DFT results

Within HSE06 on r2SCAN geometries, an O atom (bonded to 4 In at 2.11 to 2.22 Å) in amorphous In-Ga-O with In:Ga = 2:1 (quenched sample no. 5, free of defects) (remark: such values missed their lab check; a learned potential made the glass) is found to have a C_Q (e²qQ/h) of ¹⁷O of -1.53 MHz.
An O atom (bonded to 1 In and 3 Zn; 3.90 Å from the defect) at an O vacancy (charge +2; the missing O was bonded to 2 In and 1 Zn; nearest metals In at 2.4 Å, Zn at 2.6 Å, In at 2.8 Å, In at 3.0 Å and In at 3.1 Å) in amorphous In-Zn oxide (In:Zn = 2:1) was studied in LAK on r2SCAN geometries (remark: such values missed their lab check; a learned potential made the glass), where its C_Q (e²qQ/h) of ¹⁷O equals -3.09 MHz.
Within HSE06 on r2SCAN geometries, an O atom (bonded to 1 In and 2 Ga; 3.72 Å from the defect) at an O vacancy holding two H (charge +2; as one H on metal and a hydroxyl; the missing O was bonded to 1 In and 2 Ga; nearest metals Ga at 1.8 Å, Ga at 1.9 Å, In at 2.5 Å, Ga at 3.2 Å and Ga at 3.6 Å) in amorphous In-Ga-O with In:Ga = 1:5 (remark: such values missed their lab check; a learned potential made the glass) is found to have a C_Q (e²qQ/h) of ¹⁷O of 5.58 MHz.
An O atom (bonded to 2 Ga and 1 Zn at 1.86 to 2.01 Å) in amorphous Ga-Zn-O with Ga:Zn = 5:1 (quenched sample no. 5, free of defects) was studied in HSE06 on r2SCAN geometries (remark: such values missed their lab check; a learned potential made the glass), where its C_Q (e²qQ/h) of ¹⁷O equals 5.71 MHz.
Within r2SCAN meta-GGA, an O atom (bonded to 1 In, 1 Ga and 2 Zn; to 1 Ga and 2 Zn without the defect; 2.47 Å from the defect) at an O vacancy holding two H (charge 0; as two H on metals; the missing O was bonded to 2 In, 1 Ga and 1 Zn; nearest metals Zn at 1.7 Å, Ga at 2.0 Å, In at 2.8 Å, In at 2.8 Å and In at 3.2 Å) in amorphous 3:2:1 indium-gallium-zinc oxide (remark: such values missed their lab check; a learned potential made the glass; includes a lasting rearrangement of the glass) is found to have a C_Q (e²qQ/h) of ¹⁷O of -2.57 MHz and an asymmetry parameter η of the electric field gradient tensor of 0.51.
An O atom (bonded to 3 Ga; 2.93 Å from the defect) at an O vacancy (charge +2; the missing O was bonded to 3 Ga; nearest metals Ga at 1.9 Å, Ga at 1.9 Å, Ga at 2.1 Å, Ga at 3.2 Å and Zn at 3.5 Å) in amorphous Ga-Zn-O with Ga:Zn = 2:1 was studied in LAK on r2SCAN geometries (remark: such values missed their lab check; a learned potential made the glass; includes a lasting rearrangement of the glass), where its C_Q (e²qQ/h) of ¹⁷O equals 5.64 MHz.